Computed values

Task: estimate the PET-OMat-S (machine-learned potential) result for Zr2MoGe2Si4 (space group C222).
Answer: isotropic shear modulus μ (Hill approximation) 93.92 GPa, isotropic Young's modulus in the Voigt–Reuss–Hill (VRH) scheme 227.8 GPa, Poisson's ratio (Voigt–Reuss–Hill average) 0.213, longitudinal acoustic velocity (polycrystalline average) 6.489 km s⁻¹, vt (polycrystal) 3.920 km s⁻¹ and Debye temperature derived from elastic moduli 510.1 K

Task: estimate the PET-OMat-S (machine-learned potential) result for La2PdNiSb2 (space group P-6m2).
Answer: isotropic shear modulus μ (Hill approximation) 29.07 GPa, isotropic Young's modulus in the Voigt–Reuss–Hill (VRH) scheme 77.51 GPa, C11 136.8 GPa, C12 85.39 GPa, C13 54.28 GPa and C33 81.08 GPa

Q: What does PET-OMAD-S (machine-learned potential) give for monoclinic Ca₃CuRh (space group P2₁/m)?
A: The isotropic shear modulus μ (Hill approximation) is 17.76 GPa, the isotropic Young's modulus in the Voigt–Reuss–Hill (VRH) scheme is 46.69 GPa, the Poisson's ratio (Voigt–Reuss–Hill average) is 0.314, the longitudinal acoustic velocity (polycrystalline average) is 4.045 km s⁻¹, the vt (polycrystal) is 2.106 km s⁻¹ and the Debye temperature derived from elastic moduli is 244.0 K.

Q: What does PET-MAD-S 1.6 (machine-learned potential) give for cubic BHfRh₃ (space group Pm3̄m)?
A: The isotropic shear modulus μ (Hill approximation) is 95.55 GPa, the isotropic Young's modulus in the Voigt–Reuss–Hill (VRH) scheme is 249.1 GPa, the C11 is 401.5 GPa, the C12 is 116.7 GPa, the C44 is 72.78 GPa and the Poisson's ratio (Voigt–Reuss–Hill average) is 0.304.

Task: estimate the MACE-MPA-0 (machine-learned potential) result for orthorhombic Co₅Mn₂Si (space group Pbam).
Answer: isotropic shear modulus μ (Hill approximation) 91.11 GPa, isotropic Young's modulus in the Voigt–Reuss–Hill (VRH) scheme 233.0 GPa, Poisson's ratio (Voigt–Reuss–Hill average) 0.278, longitudinal acoustic velocity (polycrystalline average) 6.050 km s⁻¹, vt (polycrystal) 3.353 km s⁻¹ and Debye temperature derived from elastic moduli 498.8 K

Task: estimate the DFT-PBEsol result for BaNpO3 (space group Pm-3m).
Answer: isotropic shear modulus μ (Hill approximation) 56.12 GPa, isotropic Young's modulus in the Voigt–Reuss–Hill (VRH) scheme 147.3 GPa, C11 239.8 GPa, C12 76.26 GPa, C44 43.43 GPa and Poisson's ratio (Voigt–Reuss–Hill average) 0.312

Task: estimate the PET-OMat-S (machine-learned potential) result for monoclinic Al₄CoTa₂ (space group Cm).
Answer: isotropic shear modulus μ (Hill approximation) 52.03 GPa, isotropic Young's modulus in the Voigt–Reuss–Hill (VRH) scheme 137.9 GPa, Poisson's ratio (Voigt–Reuss–Hill average) 0.326, longitudinal acoustic velocity (polycrystalline average) 4.973 km s⁻¹, vt (polycrystal) 2.530 km s⁻¹ and Debye temperature derived from elastic moduli 339.0 K

Q: What does SevenNet-0 (machine-learned potential) give for rhombohedral Al₄As₄In₃P₃ (space group R3m)?
A: The isotropic shear modulus μ (Hill approximation) is 23.62 GPa, the isotropic Young's modulus in the Voigt–Reuss–Hill (VRH) scheme is 62.67 GPa, the C11 is 102.5 GPa, the C12 is 46.05 GPa, the C13 is 37.49 GPa and the C33 is 95.87 GPa.

Q: What does DFT-PBEsol give for LaGeBi2 (space group P4/mmm)?
A: The isotropic shear modulus μ (Hill approximation) is 27.24 GPa, the isotropic Young's modulus in the Voigt–Reuss–Hill (VRH) scheme is 71.37 GPa, the C11 is 91.12 GPa, the C12 is 52.89 GPa, the C13 is 48.63 GPa and the C33 is 82.64 GPa.

Task: estimate the DFT-PBEsol result for trigonal CrF₆RbZn (space group P312).
Answer: isotropic shear modulus μ (Hill approximation) 15.41 GPa, isotropic Young's modulus in the Voigt–Reuss–Hill (VRH) scheme 40.79 GPa, C11 76.14 GPa, C12 40.56 GPa, C13 23.55 GPa and C33 42.76 GPa

Q: What does PET-OMat-S (machine-learned potential) give for rhombohedral Al₂ILiO₆ (space group R3)?
A: The isotropic shear modulus μ (Hill approximation) is 58.43 GPa, the isotropic Young's modulus in the Voigt–Reuss–Hill (VRH) scheme is 149.8 GPa, the C11 is 236.8 GPa, the C12 is 102.0 GPa, the C13 is 40.98 GPa and the C33 is 204.3 GPa.

Q: What does PET-OMat-S (machine-learned potential) give for orthorhombic Sb₃Sc₄Se (space group Pmm2)?
A: The isotropic shear modulus μ (Hill approximation) is 37.38 GPa, the isotropic Young's modulus in the Voigt–Reuss–Hill (VRH) scheme is 93.68 GPa, the Poisson's ratio (Voigt–Reuss–Hill average) is 0.253, the longitudinal acoustic velocity (polycrystalline average) is 4.667 km s⁻¹, the vt (polycrystal) is 2.684 km s⁻¹ and the Debye temperature derived from elastic moduli is 303.6 K.

Q: What does EAM (force field) give for monoclinic AgNiPt₂Ti₈ (space group P2/m)?
A: The isotropic shear modulus μ (Hill approximation) is 34.96 GPa, the isotropic Young's modulus in the Voigt–Reuss–Hill (VRH) scheme is 95.68 GPa, the Poisson's ratio (Voigt–Reuss–Hill average) is 0.368, the longitudinal acoustic velocity (polycrystalline average) is 4.622 km s⁻¹, the vt (polycrystal) is 2.110 km s⁻¹ and the Debye temperature derived from elastic moduli is 277.8 K.

Task: estimate the MACE-MPA-0 (machine-learned potential) result for orthorhombic Ge₂O₄Sn (space group Pmc2₁).
Answer: isotropic shear modulus μ (Hill approximation) 25.75 GPa, isotropic Young's modulus in the Voigt–Reuss–Hill (VRH) scheme 68.03 GPa, Poisson's ratio (Voigt–Reuss–Hill average) 0.321, longitudinal acoustic velocity (polycrystalline average) 4.253 km s⁻¹, vt (polycrystal) 2.184 km s⁻¹ and Debye temperature derived from elastic moduli 299.2 K

Task: estimate the MACE-MPA-0 (machine-learned potential) result for Cd2HgZnS4 (space group R3m).
Answer: isotropic shear modulus μ (Hill approximation) 16.77 GPa, isotropic Young's modulus in the Voigt–Reuss–Hill (VRH) scheme 45.47 GPa, C11 80.08 GPa, C12 39.78 GPa, C13 34.96 GPa and C33 94.78 GPa

Q: What does PET-OMat-S (machine-learned potential) give for rhombohedral CuNiPt₂Sc₄ (space group R3̄m)?
A: The isotropic shear modulus μ (Hill approximation) is 40.25 GPa, the isotropic Young's modulus in the Voigt–Reuss–Hill (VRH) scheme is 108.2 GPa, the C11 is 178.4 GPa, the C12 is 89.04 GPa, the C13 is 79.06 GPa and the C33 is 187.9 GPa.